Computed values

- Ag16MnGe7O24 (P1): HSE06 density 6.30 g/cm³, energy above competing phases 36 meV/atom